First-principles data

GeSb2Se4 (space group I-4m2), under an applied pressure of 0.5 GPa by DFT (PBEsol) => relative volume change -0.848 %
GaP (space group R-3m), at 12 GPa by DFT-LDA => relative volume change -10.54 %